| formula | space group | theory | remark | result |
|---|---|---|---|---|
| rhombohedral FeV₃(PO₄)₆ | R3, no. 146 | r2SCAN+U and HSE06 | signs depend on the cell's orientation | piezoelectric modulus d11 -0.7 pC/N; piezoelectric modulus d14 6.1 pC/N; piezoelectric modulus d15 6.2 pC/N; piezoelectric modulus d22 1.5 pC/N; piezoelectric modulus d31 2.8 pC/N; piezoelectric modulus d33 -2.6 pC/N |
| tetragonal ordered Cu₃Ta₀.₅Nb₀.₅S₄ | P4̄m2, no. 115 | DFT (r2SCAN) | signs depend on the cell's orientation | piezoelectric modulus d15 -5.0 pC/N; piezoelectric modulus d31 -2.5 pC/N |
| monoclinic ordered CuGaTe₁.₅Se₀.₅ | C2, no. 5 | r2SCAN+rVV10 and r2SCAN | signs depend on the cell's orientation | piezoelectric modulus d14 -1.5 pC/N; piezoelectric modulus d16 2.0 pC/N; piezoelectric modulus d21 1.1 pC/N; piezoelectric modulus d22 -0.4 pC/N; piezoelectric modulus d23 -0.5 pC/N; piezoelectric modulus d25 -1.9 pC/N |
| CaLaAl3O7 | Cmm2 | DFT (r2SCAN) | signs depend on the cell's orientation | piezoelectric modulus d15 5.8 pC/N; piezoelectric modulus d24 -12.3 pC/N; piezoelectric modulus d31 -0.1 pC/N; piezoelectric modulus d32 0.1 pC/N; piezoelectric modulus d33 0.2 pC/N |
| monoclinic Ca₂LaSbO₆ | Pc, no. 7 | DFT (r2SCAN) | signs depend on the cell's orientation | piezoelectric modulus d31 -1.9 pC/N; piezoelectric modulus d32 2.3 pC/N; piezoelectric modulus d33 -0.2 pC/N; piezoelectric modulus d35 4.8 pC/N |
| orthorhombic RuOF₃ | P2₁2₁2₁, no. 19 | r2SCAN and HSE06 | signs depend on the cell's orientation | piezoelectric modulus d14 2.0 pC/N; piezoelectric modulus d25 4.1 pC/N; piezoelectric modulus d36 2.5 pC/N |
| CrGeMoO6 | P42nm | r2SCAN+U and HSE06 | signs depend on the cell's orientation | piezoelectric modulus d15 2.6 pC/N; piezoelectric modulus d31 0.7 pC/N; piezoelectric modulus d33 -1.2 pC/N |
| MgCdTe2 | Pm | r2SCAN+rVV10 and r2SCAN | signs depend on the cell's orientation | piezoelectric modulus d11 -1.8 pC/N; piezoelectric modulus d12 1.1 pC/N; piezoelectric modulus d13 1.6 pC/N; piezoelectric modulus d15 -0.8 pC/N; piezoelectric modulus d24 -4.1 pC/N; piezoelectric modulus d26 0.7 pC/N |
| Cu2CdGeSeS3 | Cm | DFT (r2SCAN) | signs depend on the cell's orientation | piezoelectric modulus d31 1.2 pC/N; piezoelectric modulus d32 -1.8 pC/N; piezoelectric modulus d33 1.2 pC/N; piezoelectric modulus d35 0.1 pC/N |
| tetragonal CuInGeSe₄ | I4̄, no. 82 | r2SCAN+rVV10 and r2SCAN | signs depend on the cell's orientation | piezoelectric modulus d14 2.9 pC/N; piezoelectric modulus d15 3.6 pC/N; piezoelectric modulus d31 3.9 pC/N; piezoelectric modulus d36 11.1 pC/N |
| triclinic Gd₄Zr₃O₁₂ | P1, no. 1 | r2SCAN and HSE06 | signs depend on the cell's orientation | piezoelectric modulus d31 2.4 pC/N; piezoelectric modulus d32 -1.3 pC/N; piezoelectric modulus d33 -3.4 pC/N; piezoelectric modulus d34 4.3 pC/N; piezoelectric modulus d35 0.3 pC/N; piezoelectric modulus d36 -0.4 pC/N |
| monoclinic CdBeTe₂ | Cm, no. 8 | r2SCAN+rVV10 and r2SCAN | signs depend on the cell's orientation | piezoelectric modulus d11 0.8 pC/N; piezoelectric modulus d12 0.0 pC/N; piezoelectric modulus d13 -0.3 pC/N; piezoelectric modulus d15 0.4 pC/N; piezoelectric modulus d24 0.6 pC/N; piezoelectric modulus d26 1.1 pC/N |
| orthorhombic CrGeON | Pmc2₁, no. 26 | r2SCAN and HSE06 | signs depend on the cell's orientation | piezoelectric modulus d15 0.4 pC/N; piezoelectric modulus d24 -2.0 pC/N; piezoelectric modulus d31 -0.8 pC/N; piezoelectric modulus d32 7.5 pC/N; piezoelectric modulus d33 9.6 pC/N |
| tetragonal GeTe₂ | I4̄2d, no. 122 | r2SCAN+rVV10 and r2SCAN | signs depend on the cell's orientation | piezoelectric modulus d14 -4.1 pC/N; piezoelectric modulus d36 11.2 pC/N |
| MnGe(SO4)3 | R3c | r2SCAN+U and HSE06 | signs depend on the cell's orientation | piezoelectric modulus d15 -3.9 pC/N; piezoelectric modulus d22 2.7 pC/N; piezoelectric modulus d31 -2.1 pC/N; piezoelectric modulus d33 3.0 pC/N |
| monoclinic Cu₂SiS₃ | - | DFT (r2SCAN) | signs depend on the cell's orientation | piezoelectric modulus d31 0.4 pC/N; piezoelectric modulus d32 -0.4 pC/N; piezoelectric modulus d33 0.8 pC/N; piezoelectric modulus d35 -0.8 pC/N |